Simulation summary

[PBEsol] Li3Ti2Ir3B (space group R3m): density ρ = 10.31 g/cm3, avg. NN distance rNN = 2.156 angstrom, lattice parameter along the a axis = 5.545 angstrom, cell parameter along the c axis = 12.77 angstrom, avg. 1NN shell distance (Ti site) = 2.732 angstrom